First-principles data

r2SCAN+rVV10 run on Cd2NaSe2Te2Y (R-3m) finished: cell volume per atom = 30.2 Å³/atom
r2SCAN run on La2GeS (R-3m) finished: cell volume per atom = 28.7 Å³/atom
HSE06 run on Hf4O11W (C2) finished: cell volume per atom = 14.9 Å³/atom
r2SCAN run on AgGaTe4Tl4 (P-42m) finished: cell volume per atom = 34.9 Å³/atom